Computed values

Within LAK on r2SCAN geometries, an O atom (bonded to 2 In and 2 Ga at 1.84 to 2.64 Å) in non-crystalline In–Ga–Zn oxide with [In]:[Ga]:[Zn] = 3:1:1 (defect-free, melt-quenched sample 8) (remark: such values missed their lab check; a learned potential made the glass) is found to have a C_Q (e²qQ/h) of ¹⁷O of 4.43 MHz. Within r²SCAN, an O atom (bonded to 3 Ga; to 4 Ga without the defect; 2.71 Å from the defect) at an O vacancy holding two H (charge 0; as two H on metals; the missing O was bonded to 2 Ga and 1 Zn; nearest metals Ga at 2.0 Å, Zn at 2.0 Å, Ga at 2.3 Å, Ga at 3.2 Å and Ga at 3.2 Å) in amorphous gallium-zinc oxide (2:1 Ga:Zn) (remark: such values missed their lab check; a learned potential made the glass) is found to have a C_Q (e²qQ/h) of ¹⁷O of 4.04 MHz and an electric field gradient asymmetry parameter of 0.58. An O atom (bonded to 2 In and 1 Ga; to 2 In and 2 Ga without the defect; 3.08 Å from the defect) at an O vacancy holding one H (charge -1; as H on metal; the missing O was bonded to 1 In, 2 Ga and 1 Zn; nearest metals Ga at 1.8 Å, In at 1.9 Å, Ga at 2.3 Å, Zn at 2.3 Å and Ga at 3.5 Å) in non-crystalline In–Ga–Zn oxide with [In]:[Ga]:[Zn] = 3:2:1 was studied in LAK on r2SCAN geometries (remark: such values missed their lab check; a learned potential made the glass; metals trap two of the electrons, and in HSE06 such forms are almost never as stable as charge +1), where its C_Q (e²qQ/h) of ¹⁷O equals 1.45 MHz. An O atom (bonded to 3 In and 1 Zn; 3.10 Å from the defect) at interstitial H (charge +1; as a hydroxyl; nearest metals Zn at 2.3 Å, Zn at 2.5 Å, In at 2.6 Å, In at 2.9 Å and Zn at 2.9 Å) in amorphous In-Zn oxide (In:Zn = 1:3) was studied in LAK on r2SCAN geometries (remark: such values missed their lab check; a learned potential made the glass; includes a lasting rearrangement of the glass), where its C_Q (e²qQ/h) of ¹⁷O equals 2.24 MHz. Within r²SCAN, an O atom (bonded to 2 In and 1 Zn; to 3 In and 1 Zn without the defect; 1.77 Å from the defect) at interstitial H (charge +1; as a hydroxyl; nearest metals Zn at 2.4 Å, In at 2.6 Å, In at 2.7 Å, In at 2.7 Å and Zn at 3.0 Å) in amorphous indium-zinc oxide (2:1 In:Zn) (remark: such values missed their lab check; a learned potential made the glass; includes a lasting rearrangement of the glass) is found to have a C_Q (e²qQ/h) of ¹⁷O of 4.12 MHz and an electric field gradient asymmetry parameter of 0.17. Within r²SCAN, an O atom (bonded to 2 Ga; 1.63 Å from the defect) at interstitial H (charge +1; as a hydroxyl; nearest metals Ga at 2.2 Å, Ga at 2.4 Å, Ga at 2.7 Å, Ga at 2.7 Å and Ga at 2.8 Å) in amorphous indium-gallium oxide (1:2 In:Ga) (remark: such values missed their lab check; a learned potential made the glass; includes a lasting rearrangement of the glass) is found to have a C_Q (e²qQ/h) of ¹⁷O of -5.41 MHz and an electric field gradient asymmetry parameter of 0.50. An O atom (bonded to 1 In and 1 Ga; 2.59 Å from the defect) at an O vacancy with one H 2.5 Å away (charge -1; as H on metal; the missing O was bonded to 2 Ga and 1 Zn; the metals nearest to the vacant site are Ga at 1.4 Å, Zn at 1.6 Å, Ga at 2.9 Å, Ga at 3.4 Å and Zn at 3.4 Å) in non-crystalline In–Ga–Zn oxide with [In]:[Ga]:[Zn] = 2:3:1 was studied in r²SCAN (remark: such values missed their lab check; a learned potential made the glass; metals trap two of the electrons, and in HSE06 such forms are almost never as stable as charge +1), where its C_Q (e²qQ/h) of ¹⁷O equals -6.41 MHz and its electric field gradient asymmetry parameter equals 0.73. An O atom (bonded to 1 In, 1 Ga and 1 Zn; 3.87 Å from the defect) at interstitial H (charge -1; as a hydroxyl; nearest metals In at 2.4 Å, Ga at 2.5 Å, In at 2.5 Å, In at 2.6 Å and Zn at 2.7 Å) in amorphous In-Ga-Zn oxide (In:Ga:Zn = 4:1:1) was studied in r²SCAN (remark: such values missed their lab check; a learned potential made the glass; it may ionize in a larger cell; metals trap two of the electrons, and in HSE06 such forms are almost never as stable as charge +1; includes a lasting rearrangement of the glass; the sign means little, as η is near 1), where its C_Q (e²qQ/h) of ¹⁷O equals 3.62 MHz and its electric field gradient asymmetry parameter equals 0.91. An O atom (bonded to 4 Zn at 1.94 to 2.00 Å) (the 2nd highest in coupling of 3 such) in amorphous indium-zinc oxide (1:5 In:Zn) (defect-free, melt-quenched sample 3) was studied in LAK on r2SCAN geometries (remark: such values missed their lab check; a learned potential made the glass; the sign means little, as η is near 1), where its C_Q (e²qQ/h) of ¹⁷O equals 1.51 MHz. An O atom (bonded to 1 In, 1 Ga and 1 Zn; 3.44 Å from the defect) at an O vacancy (charge +2; the missing O was bonded to 1 Ga and 2 Zn; nearest metals Zn at 2.4 Å, Zn at 2.5 Å, Ga at 3.0 Å, Zn at 3.1 Å and Ga at 3.3 Å) in amorphous In-Ga-Zn oxide (In:Ga:Zn = 1:1:2) was studied in r²SCAN (remark: such values missed their lab check; a learned potential made the glass), where its C_Q (e²qQ/h) of ¹⁷O equals 5.98 MHz and its electric field gradient asymmetry parameter equals 0.16. An O atom (bonded to 1 In, 1 Ga and 2 Zn; 3.49 Å from the defect) at interstitial H (charge -1; as H on metal; nearest metals Zn at 1.6 Å, Zn at 1.7 Å, Zn at 2.8 Å, Zn at 2.8 Å and Ga at 3.0 Å) in amorphous In-Ga-Zn oxide (In:Ga:Zn = 2:1:3) was studied in HSE06 on r2SCAN geometries (remark: such values missed their lab check; a learned potential made the glass; usually not the lowest form at this charge), where its C_Q (e²qQ/h) of ¹⁷O equals 3.50 MHz. Within LAK on r2SCAN geometries, an O atom (bonded to 4 Zn; 3.66 Å from the defect) at an O vacancy holding one H (charge -1; as H on metal; the missing O was bonded to 1 Ga and 3 Zn; nearest metals Ga at 1.7 Å, Zn at 1.9 Å, Zn at 2.1 Å, Zn at 2.3 Å and Ga at 3.5 Å) in amorphous gallium-zinc oxide (1:2 Ga:Zn) (remark: such values missed their lab check; a learned potential made the glass; metals trap two of the electrons, and in HSE06 such forms are almost never as stable as charge +1) is found to have a C_Q (e²qQ/h) of ¹⁷O of 1.63 MHz.